LDA gives monoclinic intermetallic Cu3Au2Sn [C2/m, No. 12] (remark: doubtful: it relaxed to a cell whose proportions differ from the given one's by over 8%) a density of states within about 0.2 eV of the Fermi level of 0.276 states/eV per atom.
SCAN gives tetragonal intermetallic MgAgZn2 [I4/mmm, No. 139] a density of states within about 0.2 eV of the Fermi level of 0.231 states/eV per atom and a mean Fermi velocity of 10.93 10⁵ m/s.
SCAN gives cubic chromium germanide (Cr3Ge) [Pm-3n, No. 223] (-1.5% (111) biaxial strain) a density of states within about 0.2 eV of the Fermi level of 0.727 states/eV per atom.
PBEsol+SOC gives Pd2Cu3In3 [P-62m] a density of states within about 0.2 eV of the Fermi level of 0.222 states/eV per atom.
HSE06 gives Pd [Fm-3m] (-0.8% biaxial strain in the (110) plane) a density of states within about 0.2 eV of the Fermi level of 1.507 states/eV per atom, a mean Fermi velocity of 3.770 10⁵ m/s, an energy relative to the unstrained cell of 1.076 meV/atom and a mean in-plane stress, positive in tension of -1.533 GPa.
r²SCAN gives rock-salt NbC (+2% (110) biaxial strain) a density of states within about 0.2 eV of the Fermi level of 0.365 states/eV per atom, a mean Fermi velocity of 8.129 10⁵ m/s, a Drude plasma energy (mean over directions) of 7.481 eV, a resistivity times mean free path, ρλ (mean over directions) of 7.304 10⁻¹⁶ Ω m² and a mean in-plane stress, positive in tension of 11.71 GPa.
LDA gives orthorhombic intermetallic YNi4Ga [Cmmm, No. 65] (at the lattice parameters of YNi4Si) a density of states within about 0.2 eV of the Fermi level of 0.480 states/eV per atom.
HSE06 gives V2AlC MAX phase [P6_3/mmc, No. 194] ([11-20] axis strained uniaxially by -2%) a density of states within about 0.2 eV of the Fermi level of 0.411 states/eV per atom, an energy relative to the unstrained cell of 4.419 meV/atom and a uniaxial stress, positive in tension of -6.060 GPa.